| Crystal | System | Functional | Remark | d_C-H [angstrom] | Shortest C–C bond length [angstrom] | Longest C-C bond distance [angstrom] | Height above the topmost non-hydrogen atom of the adsorbate-free surface [angstrom] |
|---|---|---|---|---|---|---|---|
| Mo(110)-(2×1) with 0.5 ML of O in threefold hollow sites | C atom (in C6H6, which has no bond to the surface; bonded to H and 2 C; one of 6 alike) of reacted (benzene)(1,3-cyclohexadiene)ruthenium (split into C6H8Ru (on Mo and O) and C6H6 (with no bond to the surface)), adsorbed at a surface density of 0.89 × 10¹⁴ per cm² | r2SCAN+rVV10 | other products may be lower | 1.08 | 1.39 | 1.40 | 2.0 |